Calculated properties

dissociation of Rh(acac)3* into Rh(acac)2* and acac* on Rh(211) with 11.2 preadsorbed B atoms per nm², 1.78 nm² cell, acac: acetylacetonate by optB88-vdW//rev-vdW-DF2 (remark: the same calculation in rev-vdW-DF2 missed its lab check on clean surfaces' barriers; the surface itself rearranges; DFT didn't follow the whole path) → ETS − EIS, with the adsorbed reactant as initial state 1.21 eV
protolytic elimination of CH4 from SiClF2CH3 + HF to form SiClF3 in the gas phase by ωB97X-D3(BJ) → S(TS) − S(separated reactants) at 298 K and 1 bar on the singlet spin surface -150.1 J/(mol K), ZPE correction to the singlet barrier height measured from the isolated reactants -0.4 kJ mol⁻¹